Computed values

PBEsol ΔSCF on r²SCAN+rVV10 geometries predicts that an N atom (in C6H18N3Ti; bonded to 2 C and Ti, and to Mo of the surface) of the adsorbed product of the step Ti(NMe2)4 → Ti(NMe2)3* + NMe2* on Mo(110), with half a layer of O in threefold hollows (2×1) (coverage 0.89 per nm²) (remark: its lab check passed, but had no case like this; the product may have lower forms) has a N 1s core-level binding energy (CLBE, Fermi-level reference, aligned to one measured peak) of 398.34 eV. a collision-limit estimate on PBE0-D3(BJ) gives the gas-phase reaction In(dmap)3 → In(dmap)2 + dmap (dmap: 1-dimethylamino-2-propoxo) (remark: not checked against measurements) a log10 of an upper bound on the high-pressure rate constant in s⁻¹ at 200 °C of -13.4, a log10 of an upper bound on the high-pressure rate constant in s⁻¹ at 300 °C of -7.3 and a log10 of an upper bound on the high-pressure rate constant in s⁻¹ at 400 °C of -2.9. transition-state theory with Eckart tunneling on r²SCAN-D4//ωB97X-D3(BJ) predicts that the gas-phase silylation reaction HfCl4 + SiHCl3 → Hf(SiCl3)Cl3 + HCl (remark: not checked against measurements) has a log10(k_∞/cm³ molecule⁻¹ s⁻¹) at 100 °C of -40.6, a log10(k_∞/cm³ molecule⁻¹ s⁻¹) at 200 °C of -35.1, a log10(k_∞/cm³ molecule⁻¹ s⁻¹) at 300 °C of -31.4 and a log10(k_∞/cm³ molecule⁻¹ s⁻¹) at 400 °C of -28.8. rev-vdW-DF2 predicts that the band of the C-H stretch of CH2 bonded to C and N (the 3rd highest in wavenumber of 3 such; 4 modes per cell) at the reacting site after the step N-H* + Hf(NEtMe)4 → N-Hf(NEtMe)3* + HNEtMe on (NH2 + H)/AlN(10-10) at full coverage (one NH2 atop each surface Al, one H atop each surface N) (slab model with a cell area of 0.9 nm²) (remark: the product may have lower forms) has an average length of the stretching bonds of 1.116 angstrom. PBEsol (partly with r²SCAN force constants) + T-matrix and Boltzmann transport gives indium on a lattice site (In_Ge) in Ge-I (BTE-RTA, T = 300 K, q = -1, n_def = 1e20 cm⁻³, carrier-phonon scattering not included) (remark: the same calculation in r2SCAN missed its lab check on dopants that give free carriers; the host's gap nearly or wholly closes in this functional) an upper cutoff frequency for 50% of the cumulative phonon thermal conductivity of 1.0 THz and a phonon mean free path at 50% cumulative thermal conductivity of 790 nm. scalar-relativistic r²SCAN gives a two-atom system of uncharged Al and Zr in free space (lowest-lying state found, unrestricted orbitals) a N↑ − N↓ at 0.5 Å separation of 3, a N↑ − N↓ at 0.6 Å separation of 1, a N↑ − N↓ at 0.7 Å separation of 1, a N↑ − N↓ at 0.8 Å separation of 1, a N↑ − N↓ at 0.9 Å separation of 3 and a N↑ − N↓ at 1 Å separation of 3. RPBE gives the Si-terminated fluorite CoSi2(111) / B20 CoSi(001) junction (listed from the bottom up, matched at 5:3 surface cells, strained by up to 2.5%, each crystal's close-packed rows turned from the last one's by 7°) (remark: the same calculation in r2SCAN missed its lab check; an idealized interface) an adhesion work W_a of CoSi on underlying CoSi2 of 2.09 J/m2. HSE06 at r²SCAN's lattice gives a vacancy–silicon defect pair (V_Ga–Si_Ga) in monoclinic GaInO4Zn in P2/m (Ga and Zn ordered in rows, charge -2, C1 symmetry, local vibrational mode: the 3rd highest of 4, mostly of atoms other than the defect's Si) (remark: its lab check passed, but had no case like this) a harm. freq. of 821 cm-1.